Simulation summary

rhombohedral B2NP (R3m) was studied in PET-OMat-S (machine-learned potential), where its elastic constant C44 equals 184.0 GPa.

Within MACE-MPA-0 (machine-learned potential), rhombohedral InAlO3 (indium aluminum oxide) (R32) is found to have an elastic constant C44 of 79.94 GPa, a highest zone-centre vibration of the computed cell of 654.4 cm⁻¹, a Poisson's ratio (Hill average) of 0.299, a longitudinal speed of sound in a polycrystal of 7.199 km/s, a transverse speed of sound in a polycrystal of 3.855 km/s and an elastic Debye temperature of 579.1 K.

rhombohedral ScIn2GaO6 (scandium indium gallium oxide) (R3) was studied in SevenNet-0 (machine-learned potential), where its elastic constant C44 equals 56.71 GPa, its highest zone-centre vibration of the computed cell equals 587.5 cm⁻¹, its energy of mixing from ScIn3O6 and ScGa3O6 in the R3 structure equals 13.51 meV/atom, its Poisson's ratio (Hill average) equals 0.335, its longitudinal speed of sound in a polycrystal equals 6.370 km/s and its transverse speed of sound in a polycrystal equals 3.175 km/s.

Within SevenNet-l3i5 (machine-learned potential), hexagonal PbMg2S3O12 (P6_3/m) is found to have an elastic constant C44 of 26.58 GPa, a highest zone-centre vibration of the computed cell of 1200 cm⁻¹, a Poisson's ratio (Hill average) of 0.224, a longitudinal speed of sound in a polycrystal of 4.636 km/s, a transverse speed of sound in a polycrystal of 2.765 km/s and an elastic Debye temperature of 381.1 K.

tetragonal intermetallic Fe3Co2Ni (P4/mmm) was studied in EAM (force field), where its elastic constant C44 equals 120.2 GPa, its Poisson's ratio (Hill average) equals 0.341, its longitudinal speed of sound in a polycrystal equals 5.420 km/s, its transverse speed of sound in a polycrystal equals 2.660 km/s and its elastic Debye temperature equals 394.9 K.

tetragonal Li2ScInO4 (lithium scandium indium oxide) (I-4m2) was studied in SevenNet-0 (machine-learned potential), where its elastic constant C44 equals 64.55 GPa, its Poisson's ratio (Hill average) equals 0.266, its longitudinal speed of sound in a polycrystal equals 6.061 km/s, its transverse speed of sound in a polycrystal equals 3.421 km/s and its elastic Debye temperature equals 511.4 K.

rhombohedral intermetallic Ba5Al9 (R-3m) was studied in PET-MAD-S 1.6 (machine-learned potential), where its elastic constant C44 equals 30.30 GPa and its highest zone-centre vibration of the computed cell equals 310.6 cm⁻¹.

Within PET-OMAD-S (machine-learned potential), rhombohedral Ge4Te3Se (R3m) is found to have an elastic constant C44 of 40.14 GPa, a highest zone-centre vibration of the computed cell of 155.7 cm⁻¹, an energy of mixing from GeTe and GeSe in the R3m structure of 12.80 meV/atom, a Poisson's ratio (Hill average) of 0.240, a longitudinal speed of sound in a polycrystal of 3.472 km/s and a transverse speed of sound in a polycrystal of 2.030 km/s.

trigonal Cu2GaAlO4 (copper gallium aluminum oxide) (P-3m1) was studied in SevenNet-l3i5 (machine-learned potential), where its elastic constant C44 equals 32.46 GPa, its Poisson's ratio (Hill average) equals 0.327, its longitudinal speed of sound in a polycrystal equals 6.707 km/s, its transverse speed of sound in a polycrystal equals 3.399 km/s and its elastic Debye temperature equals 513.6 K.

Within r2SCAN, rhombohedral NaLiNb2O6 (sodium lithium niobium oxide) (R3) is found to have an elastic constant C44 of 25.57 GPa, a Poisson's ratio (Hill average) of 0.294, a longitudinal speed of sound in a polycrystal of 5.739 km/s, a transverse speed of sound in a polycrystal of 3.100 km/s and an elastic Debye temperature of 450.3 K.

tetragonal BaWO4 was studied in r2SCAN, where its elastic constant C44 equals 28.53 GPa, its Poisson's ratio (Hill average) equals 0.318, its longitudinal speed of sound in a polycrystal equals 3.944 km/s, its transverse speed of sound in a polycrystal equals 2.037 km/s and its elastic Debye temperature equals 264.9 K.

Within PBEsol, TaVN2 (P-6m2) is found to have an elastic constant C44 of 254.8 GPa, a Poisson's ratio (Hill average) of 0.210, a longitudinal speed of sound in a polycrystal of 7.863 km/s, a transverse speed of sound in a polycrystal of 4.766 km/s and an elastic Debye temperature of 738.6 K.